Computed values

Within PET-OMat-S+D3(BJ) (machine-learned potential), AuAlTe2 (space group R-3m) is found to have a lowest optical phonon frequency at Γ (imaginary shown as negative) of 43.01 cm^-1.

CoPd3Ni4 (space group P4/mmm) was studied in EAM (force field), where its arithmetic mean of the Voigt and Reuss shear moduli equals 50.96 GPa, its Hill Young's modulus EH equals 137.7 GPa, its elastic tensor component C11 equals 234.9 GPa, its elastic tensor component C12 equals 90.74 GPa, its elastic tensor component C13 equals 137.7 GPa and its elastic tensor component C33 equals 179.5 GPa.